compound  system  method  remark  ΔWF upon coating [eV]
clean Cu(111)  ordered monolayer of the sulfonic acid C6H6O3S (R-SO3H → RSO3* + ½ H2, R = phenyl), coverage 3.64 molecules nm⁻², 1 per surface cell  r2SCAN+rVV10 on rev-vdW-DF2 geometries  this kind of calculation missed its lab check; such changes were mostly too negative  -0.70
clean Mo(110)  ordered monolayer of the carboxylic acid C12H24O3 (R-COOH → RCOO* + ½ H2, R = 11-hydroxyundecyl), coverage 4.09 molecules nm⁻², 2 per surface cell  BEEF-vdW on rev-vdW-DF2 geometries  this kind of calculation missed its lab check; such changes were mostly too negative; a carboxylate has bent over, and binds through its carbon too  -1.13